We ran r2SCAN meta-GGA on HfRhSr2O6 in Fm-3m and found that its magnitude of the Rh spin magnetic moment with spin-orbit coupling is 0.49 μ_B and its net spin magnetic moment including spin–orbit interaction is 0.97 μB per formula unit.
When ScNiRhPt in Pmmm is calculated with r2SCAN meta-GGA, the magnitude of the Ni spin magnetic moment with spin-orbit coupling is 0.76 μ_B, the magnitude of the Rh spin magnetic moment with spin-orbit coupling is 0.34 μ_B, the magnitude of the Pt spin magnetic moment with spin-orbit coupling is 0.15 μ_B and the net spin magnetic moment including spin–orbit interaction is 1.05 μB per formula unit.
We ran r2SCAN meta-GGA on Sn4Cu9Eu in I4/mcm and found that its magnitude of the Eu spin magnetic moment with spin-orbit coupling is 6.84 μ_B and its net spin magnetic moment including spin–orbit interaction is 6.93 μB per formula unit.
When PaNiCsS3 in P21/m is calculated with r2SCAN+rVV10, the magnitude of the Ni spin magnetic moment with spin-orbit coupling is 0.13 μ_B, the magnitude of the Pa spin magnetic moment with spin-orbit coupling is 0.15 μ_B and the net spin magnetic moment including spin–orbit interaction is 0.06 μB per formula unit.